LiCaP (Pnma) | r2SCAN+rVV10 | cell volume per atom 19 Å3/atom
Pb2ZrTiO6 (P4mm) | r2SCAN+rVV10 | cell volume per atom 14 Å3/atom